Simulation summary

Ru3RhAl4 [P4/mmm], P4/mmm order with 50% unlike pairs by DFT (r2SCAN) (remark: doubtful) → average DOS within approximately ±0.4 eV of the Fermi level 0.540 states/eV per atom
PbCaV2O6 [P4/mmm] by SevenNet-0 (machine-learned potential) → atomic volume 11.8 Å³ per atom
HfSi [Cmmm] by TPSS → average DOS within approximately ±0.2 eV of the Fermi level 0.417 states/eV per atom, Fermi-surface average of vF 5.218 10⁵ m/s
SnPS3 [P21/c], +0.75% biaxial strain in the (001) plane by DFT (PBE) → a 6.676 Å, unit cell dimension b 7.763 Å, unit-cell edge length c 11.40 Å, ρ_calc 3.338 g cm⁻³, mean distance to the closest neighbouring atom 2.187 Å, shortest bond length from S to its first coordination sphere 2.030 Å; vs measured: unstrained SnPS3 (monoclinic, second modification): density = 3.57 g/cm³ (X-ray density)